{"compound": "(010) orthorhombic P4N6O surface", "space_group": "Pnnm, No. 58", "system": "10.3-Å-thick slab", "method": "BLYP", "calculated min. direct gap [eV]": 2.620}